DD-r2SCANH predicts that Sc2TaPO8 (space group Cmmm) (at 6 GPa) has a calculated band gap of 3.63 eV.
optB88-vdW predicts that Ti2HfPb3O9 (space group P4/mmm) (pressure: 1.5 GPa) has a calculated band gap of 1.57 eV.
PET-OMat-S (machine-learned potential) gives AlGa3AsSb3 (space group P3m1) (+2% biaxial strain in the (0001) plane) a volume of 29.5 Å³/atom.
DFT-r2SCAN predicts that MoW2Ta3 (space group Cmmm) (ε_biax = -1% in the (100) plane) has a volume of 16.7 Å³/atom.
PET-MAD-S 1.6 (machine-learned potential) predicts that BiIn2Zr12As (space group Fm-3) has a formation energy of -0.36 eV/atom.
DFT-PBEsol gives AlTa4 (space group Fmmm) a density of states within about 0.2 eV of the Fermi level of 1.073 states/eV per atom.
PET-MAD-S 1.6 (machine-learned potential) gives Y4Po3Te (space group Pm-3m) a volume of 31.0 Å³/atom.
DFT-PBEsol predicts that BaMnOsO6 (space group P312) (spins up-up-down) (remark: doubtful) has a largest spin moment on one atom of 2.445 μB and an energy relative to the parallel start of 33.30 meV per Mn atom.